Simulation summary

According to DFT-PBEsol, N at the O position (N_{O}) (site 4 of 4) in Hf2SnGeO8 in Cmm2 (1/32 substitution) has a theoretical HOMO-LUMO energy gap ΔE_HL of 1.022 eV.
According to optB88-vdW, Ag at the Ca position (Ag_{Ca}) in calcium lanthanum ruthenium oxide (CaLa2RuO6) in P2_1/c (1/4 substitution) has a theoretical HOMO-LUMO energy gap ΔE_HL of 0.000 eV.
According to DFT (r2SCAN), Co at the Re position (Co_{Re}) in ReSTe in I-4m2 (1/8 substitution) (remark: doubtful: the moment doesn't fit the electron count, so bands are partly filled on this k-mesh) has a theoretical HOMO-LUMO energy gap ΔE_HL of 0.000 eV.
At the r2SCAN+D3(BJ) level, a neutral N vacancy (V_{N}) (site 2 of 3) in In2NAs in P1 (24-atom simulation cell) shows a theoretical HOMO-LUMO energy gap ΔE_HL of 0.000 eV.
According to DFT (LDA), Sb substituting for Se (next to 3 Pt) in Sn3PtS6Se2 in P3m1 (1 in 6) has a theoretical HOMO-LUMO energy gap ΔE_HL of 0.000 eV.
At the DD-RSH-CAM level, a neutral vanadium vacancy (Vac_{V}) in calcium vanadium oxide (Ca2VO3) in Immm (36-atom simulation cell) shows a theoretical HOMO-LUMO energy gap ΔE_HL of 0.181 eV, a total spin moment m_s of the cell of 1 μB and a maximum atom-resolved spin moment of 2.466 μB.
At the SOGGA11 level, Pb8S5Se3 in P-1 shows a theoretical HOMO-LUMO energy gap ΔE_HL of 0.116 eV.
At the DFT-PBEsol level, a neutral Al-on-In antisite (site 2 of 5) in In7AlAs8 in Pmm2 (32-atom cell) shows a theoretical HOMO-LUMO energy gap ΔE_HL of 0.000 eV.
According to DFT (r2SCAN), Ta substituting for Cu in Cu2ZnSnS4 in I-42m (1 in 8) has a theoretical HOMO-LUMO energy gap ΔE_HL of 0.000 eV.
At the hybrid DFT (HSE06) level, a neutral Nb vacancy (site 6 of 6) in Nb8As3P5 in Amm2 (32-atom cell) shows a theoretical HOMO-LUMO energy gap ΔE_HL of 0.000 eV.
At the hybrid DFT (HSE06) level, Hf at the Co position (Hf_{Co}) in B20 CoSi (x_Hf = 6.25%) shows a theoretical HOMO-LUMO energy gap ΔE_HL of 0.000 eV.
According to HISS, N at the O position (N_{O}) (site 2 of 4) in Na2BSO4F3 in P-1 (x_N = 6.25%) has a theoretical HOMO-LUMO energy gap ΔE_HL of 4.341 eV, a total spin moment m_s of the cell of 1 μB and a maximum atom-resolved spin moment of 0.540 μB.
At the revTPSS level, neutral Si on the Ge site (Si_{Ge}) (site 6 of 7) in Ge7Si in Pm (32-atom simulation cell) shows a theoretical HOMO-LUMO energy gap ΔE_HL of 0.024 eV.
At the DFT-PBEsol level, Sb at the As position (Sb_{As}) in chalcopyrite CdGeAs2 in I-42d (1/16 substitution) shows a theoretical HOMO-LUMO energy gap ΔE_HL of 0.000 eV.
According to HISS, Se at the I position (Se_{I}) (5-fold site) in cesium lanthanum iodide (Cs3LaI6) in P4_2/m (1/24 substitution) has a theoretical HOMO-LUMO energy gap ΔE_HL of 2.370 eV, a total spin moment m_s of the cell of 1 μB and a maximum atom-resolved spin moment of 0.719 μB.
According to DFT (r2SCAN), Mg substituting for Sc (8-fold site) in YSc4Ir5 in P4/mmm (1 in 16) has a theoretical HOMO-LUMO energy gap ΔE_HL of 0.000 eV.
According to hybrid DFT (HSE06), a neutral Si vacancy (site 4 of 6) in SnGe9Si6 in R3m (48-atom cell) (remark: doubtful: a label or description may not fit the structure that was computed) has a theoretical HOMO-LUMO energy gap ΔE_HL of 0.000 eV.
At the DSH level, In at the Mg position (In_{Mg}) in double perovskite Ba2MgUO6 (1/4 substitution) shows a theoretical HOMO-LUMO energy gap ΔE_HL of 3.593 eV, a total spin moment m_s of the cell of 1 μB and a maximum atom-resolved spin moment of 1.098 μB.
At the hybrid DFT (HSE06) level, Hg3SeTe2 in P3m1 shows a theoretical HOMO-LUMO energy gap ΔE_HL of 0.000 eV.
At the HSE06+D3(BJ) level, Si at the As position (Si_{As}) in SbAsTe3 in Pnma (1/8 substitution) shows a theoretical HOMO-LUMO energy gap ΔE_HL of 0.000 eV.
According to r2SCAN+rVV10, Na at the Zn position (Na_{Zn}) in kesterite Cu2ZnGeTe4 (1/4 substitution) has a theoretical HOMO-LUMO energy gap ΔE_HL of 0.000 eV.
At the HSE06+D3(BJ) level, a neutral Te-on-Sb antisite (site 2 of 4) in Sb6STe8 in Cm (30-atom cell) shows a theoretical HOMO-LUMO energy gap ΔE_HL of 0.000 eV.
At the DFT-PBEsol level, Se at the N position (Se_{N}) (site 2 of 3) in SrZnC2N4 in P2_1/m (1/16 substitution) shows a theoretical HOMO-LUMO energy gap ΔE_HL of 0.255 eV.
At the DFT (LDA) level, Fe at the Zn position (Fe_{Zn}) (next to 3 Se and 1 Te) in Zn5Se4Te in Cm (1/15 substitution) shows a theoretical HOMO-LUMO energy gap ΔE_HL of 0.000 eV.
According to hybrid DFT (HSE06), P at the Ge position (P_{Ge}) (site 1 of 6) in tin germanide (SnGe11) in P-4m2 (1/44 substitution) has a theoretical HOMO-LUMO energy gap ΔE_HL of 0.000 eV.
At the SCAN+rVV10 level, a neutral As vacancy (V_{As}) (next to 4 In) in In3AlP2As2 in P3m1 (32-atom simulation cell) (remark: doubtful: the moment doesn't fit the electron count, so bands are partly filled on this k-mesh) shows a theoretical HOMO-LUMO energy gap ΔE_HL of 0.000 eV.
At the LC-ωPBE level, a neutral Cr vacancy (V_{Cr}) in YCrO4F in C2/m (28-atom simulation cell) shows a theoretical HOMO-LUMO energy gap ΔE_HL of 7.070 eV.
According to DD-r2SCANH, Mg at the Bi position (Mg_{Bi}) (site 2 of 2) in strontium bismuth oxide (SrBi2O4) in C2/m (1/8 substitution) has a theoretical HOMO-LUMO energy gap ΔE_HL of 3.104 eV, a total spin moment m_s of the cell of 1 μB and a maximum atom-resolved spin moment of 0.841 μB.
According to hybrid DFT (HSE06), tantalum arsenide (TaAs2) in C2/m has a theoretical HOMO-LUMO energy gap ΔE_HL of 0.000 eV.
According to DFT-PBEsol, Tl substituting for Sn in SnGe3Te4 in R3m (1 in 4) has a theoretical HOMO-LUMO energy gap ΔE_HL of 0.000 eV.
At the DFT (LDA) level, S at the N position (S_{N}) (next to 6 Al) in yttrium scandium aluminum nitride (YSc2Al3N6) in P-3m1 (1/24 substitution) shows a theoretical HOMO-LUMO energy gap ΔE_HL of 0.000 eV.
At the r2SCAN+D3(BJ)-ATM level, Pd at the Mo position (Pd_{Mo}) in zirconium molybdenum oxide (ZrMo2O8) in P-3m1 (x_Pd = 25%) shows a theoretical HOMO-LUMO energy gap ΔE_HL of 0.835 eV.